DFT results

- Mg₂Sc₂O (Fd3̄m): a learned potential, on a structure that the potential relaxed and DFT didn't mean atomic volume of the structure optimised with a machine-learned potential and not with DFT 20.78 A^3/atom, energy of formation ΔEf from a machine-learned interatomic potential at the geometry optimized with that potential rather than DFT -1.278 eV per atom, ML-potential decomposition energy (negative if stable, structure relaxed by the potential and not by DFT) 70 meV atom⁻¹
- Mg₇Ca₄LiP₇S (P3m1): a learned potential, on a structure that the potential relaxed and DFT didn't mean atomic volume of the structure optimised with a machine-learned potential and not with DFT 20.94 A^3/atom, energy of formation ΔEf from a machine-learned interatomic potential at the geometry optimized with that potential rather than DFT -1.213 eV per atom, ML-potential decomposition energy (negative if stable, structure relaxed by the potential and not by DFT) 12 meV atom⁻¹
- NbSi₂As₄ (R3m): a learned potential, on a structure that the potential relaxed and DFT didn't mean atomic volume of the structure optimised with a machine-learned potential and not with DFT 21.11 A^3/atom, energy of formation ΔEf from a machine-learned interatomic potential at the geometry optimized with that potential rather than DFT -0.200 eV per atom, ML-potential decomposition energy (negative if stable, structure relaxed by the potential and not by DFT) 131 meV atom⁻¹
- In₂HgSe₂Br₃ (P1̄): a learned potential, on a structure that the potential relaxed and DFT didn't mean atomic volume of the structure optimised with a machine-learned potential and not with DFT 32.18 A^3/atom, energy of formation ΔEf from a machine-learned interatomic potential at the geometry optimized with that potential rather than DFT -0.698 eV per atom, ML-potential decomposition energy (negative if stable, structure relaxed by the potential and not by DFT) 59 meV atom⁻¹
- CaRe2B6 (Immm): a learned potential, on a structure that the potential relaxed and DFT didn't mean atomic volume of the structure optimised with a machine-learned potential and not with DFT 9.98 A^3/atom, energy of formation ΔEf from a machine-learned interatomic potential at the geometry optimized with that potential rather than DFT -0.293 eV per atom, ML-potential decomposition energy (negative if stable, structure relaxed by the potential and not by DFT) 97 meV atom⁻¹
- In₃NiSe₂ (R3̄m): a learned potential, on a structure that the potential relaxed and DFT didn't mean atomic volume of the structure optimised with a machine-learned potential and not with DFT 23.33 A^3/atom, energy of formation ΔEf from a machine-learned interatomic potential at the geometry optimized with that potential rather than DFT -0.306 eV per atom, ML-potential decomposition energy (negative if stable, structure relaxed by the potential and not by DFT) 204 meV atom⁻¹
- Al₂Pt₂ZnO₅HF (P3m1): a learned potential, on a structure that the potential relaxed and DFT didn't mean atomic volume of the structure optimised with a machine-learned potential and not with DFT 9.90 A^3/atom, energy of formation ΔEf from a machine-learned interatomic potential at the geometry optimized with that potential rather than DFT -2.061 eV per atom, ML-potential decomposition energy (negative if stable, structure relaxed by the potential and not by DFT) 148 meV atom⁻¹
- ScBe₂N₂ (P3̄m1): a learned potential, on a structure that the potential relaxed and DFT didn't mean atomic volume of the structure optimised with a machine-learned potential and not with DFT 8.09 A^3/atom, energy of formation ΔEf from a machine-learned interatomic potential at the geometry optimized with that potential rather than DFT -1.290 eV per atom, ML-potential decomposition energy (negative if stable, structure relaxed by the potential and not by DFT) 181 meV atom⁻¹
- WNbO₄F₂ (P4/mmm): a learned potential, on a structure that the potential relaxed and DFT didn't mean atomic volume of the structure optimised with a machine-learned potential and not with DFT 14.62 A^3/atom, energy of formation ΔEf from a machine-learned interatomic potential at the geometry optimized with that potential rather than DFT -2.522 eV per atom, ML-potential decomposition energy (negative if stable, structure relaxed by the potential and not by DFT) 143 meV atom⁻¹
- InLaSe (P4/nmm): a learned potential, on a structure that the potential relaxed and DFT didn't mean atomic volume of the structure optimised with a machine-learned potential and not with DFT 27.88 A^3/atom, energy of formation ΔEf from a machine-learned interatomic potential at the geometry optimized with that potential rather than DFT -1.404 eV per atom, ML-potential decomposition energy (negative if stable, structure relaxed by the potential and not by DFT) 145 meV atom⁻¹
- TaHg₄Bi₂F₁₂ (P1): a learned potential, on a structure that the potential relaxed and DFT didn't mean atomic volume of the structure optimised with a machine-learned potential and not with DFT 19.00 A^3/atom, energy of formation ΔEf from a machine-learned interatomic potential at the geometry optimized with that potential rather than DFT -2.162 eV per atom, ML-potential decomposition energy (negative if stable, structure relaxed by the potential and not by DFT) 52 meV atom⁻¹
- Y₂H₃Se (P3̄m1): a learned potential, on a structure that the potential relaxed and DFT didn't mean atomic volume of the structure optimised with a machine-learned potential and not with DFT 13.30 A^3/atom, energy of formation ΔEf from a machine-learned interatomic potential at the geometry optimized with that potential rather than DFT -1.076 eV per atom, ML-potential decomposition energy (negative if stable, structure relaxed by the potential and not by DFT) 152 meV atom⁻¹